First-principles data

At the DFT (PBEsol) level, the (100) facet of Al₄GaN₂P₃ (I-4m2, tetragonal) (3.6 Å thick film) shows a surface energy γ of 0.80 J m-2. At the DFT (PBEsol) level, the (100) surface of Ta4Ir (I4/m) (10.7 Å film) shows a surface energy γ of 3.00 J m-2. According to DFT (r2SCAN), the (010) facet of ZnLa₂Si (P2₁/m, monoclinic) (10.3 Å thick film) has a surface energy γ of 1.01 J m-2. At the WC level, the (110) facet of Na₃BrI₂ (I4/mmm, tetragonal) (6.3 Å thick film) (remark: doubtful: it includes the strain energy of another functional's geometry) shows a surface energy γ of 0.12 J m-2. At the MS-B86bl level, the (100) facet of AlGa₂CuSr (I-4m2, tetragonal) (6.3 Å thick film) (remark: doubtful: it includes the strain energy of another functional's geometry) shows a surface energy γ of 0.94 J m-2. According to DFT (r2SCAN), the (001) facet of Co₇Nb₂ (C2/m, monoclinic) (11.7 Å thick film) (remark: doubtful) has a surface energy γ of 2.59 J m-2. According to hybrid DFT (HSE06), the (100) facet of wurtzite-derived Mg₂SbN₃ (Cmc2₁, orthorhombic) (10.3 Å thick film) has a surface energy γ of 1.34 J m-2. At the HISS level, the (001) facet of IrRu (Pmma, orthorhombic) (14.1 Å thick film) (remark: doubtful: it includes the strain energy of another functional's geometry) shows a surface energy γ of 3.19 J m-2.